Compound & Case & Method & Remark & Initial-state O 1s binding-energy shift (relative to its element's mean in the defect-free film) [eV] & Initial-state O 1s binding-energy shift (relative to the same atom without the defect) [eV] \\
\hline
InGaZnO4 (amorphous, low density, 5.24 g/cm³) & O atom (bonded to 2 Ga and 1 Zn; 3.79 Å from the defect) at an O vacancy holding two H (charge 0; as two H on metals; the missing O was bonded to 2 Ga and 1 Zn; nearest metals Ga at 1.7 Å, Ga at 1.9 Å, Zn at 3.4 Å, In at 3.9 Å and Ga at 4.1 Å) & r2SCAN & not checked against measurements; a learned potential made the glass; with the core hole its sign may differ & 0.20 & 0.04 \\